Formula	Symmetry	Theory	Mean atomic volume [Å³ per atom]
SnHfS2Se2	Pm, no. 6	PBE+D3(BJ)	24
Al2Ga2Ce	I4/mmm, no. 139	GGA-PBE	20
Ba2Ca2LiMg3Zn4	Pm	SevenNet-0 (machine-learned potential)	27
CdSnHg2Te2S2	P4/mmm	GGA-PBE	27